Simulation summary

| compound | space group | case | theory | remark | ¹⁷⁷Hf isotropic hyperfine parameter a_iso [MHz] | axial part (A∥ − A_iso)/2 of the ¹⁷⁷Hf hyperfine tensor [MHz] |
|---|---|---|---|---|---|---|
| monoclinic hafnia | No. 14 | complex formed by a sulfur-for-oxygen substitution and an aluminum-for-hafnium substitution (SO–AlHf), charge 0, spin 1/2, on the O site with 3 Hf at a mean 2.08 Å, about C1 symmetry, nucleus: Hf with 7 O at 2.04 to 2.27 Å, 3.53 Å from the atom with the most spin | HSE06 | this charge is never the stable one; the isotropic part lacks core polarization | -8.98 | 0.43 |